Calculated properties

Formula	Symmetry	System	Method	Remark	Result	observed
CoIrCl6	C2	sheet, 1 layer	DFT-LDA	-	ionization energy 6.48 eV	-
rock-salt calcium monotelluride (110) surface	-	6.7 Å thin film	PET-MAD-S 1.6 (machine-learned potential)	-	specific surface energy 0.75 J m⁻²	-
BiSbTe₃	P2₁/m	sheet, 2-layer-thick film	PBE+D3(BJ)	-	electron affinity χ 4.32 eV	-
LaOI	P4/nmm	neutral H interstitial, 24-atom cell	PBE+D3(BJ)	-	maximum host-atom displacement 0.197 angstrom	-
Sc2BiAlO6	R3	-	SevenNet-0 (machine-learned potential)	-	formation energy per atom -2.77 eV/atom	-
Fe5Co2Pt2Ni	P2/m	-	r2SCAN meta-GGA	doubtful: it includes the strain energy of another functional's geometry	formation energy per atom -0.17 eV/atom	-
rock-salt zinc monoxide (001) surface	Fm3̄m	8.5 Å thin film	PBE+D3(BJ)	-	ionization energy 5.14 eV	ZnO (P63mc): ionisation energy = 7.82 eV (photoemission threshold)
BaLaAlO4	I4mm	neutral Al vacancy, 35-atom cell	GGA-PBEsol	-	total magnetization of the cell 3 Bohr magnetons; largest atomic spin magnetic moment 0.392 Bohr magnetons	-
GST-124 (101̄1) surface	R3̄m	3.8 Å thin film	DFT-LDA	-	specific surface energy 0.52 J m⁻²	-
ordered Hf₀.₅Zr₀.₅Se₂	P3̄m1	Bi replacing Se (Bi_Se) (site 1 of 4), 1 out of 24	rev-vdW-DF2	doubtful: the moment doesn't fit the electron count, so bands are partly filled on this k-mesh	computed HOMO-LUMO energy gap ΔE_HL 0.000 eV	-
Cs2PbSnI6	Pmc21	-	MS2	doubtful: it includes the strain energy of another functional's geometry	formation energy per atom -1.11 eV/atom	-
MoFeAl (100) surface	I4mm	7.1 Å thin film	GGA-PBE	doubtful	D(E) averaged from about 0.2 eV below to about 0.2 eV above E_F 0.982 states/eV per atom	-